Calculations on rhombohedral ZrVCSi (space group R3m) (on the lattice of ZrTaCSi) with r²SCAN yield a magnetic moment of 0.3 μ_B/atom.

With LDA, we obtain for orthorhombic Ga2AlP3 (space group Imm2) a calculated min. direct gap of 1.883 eV.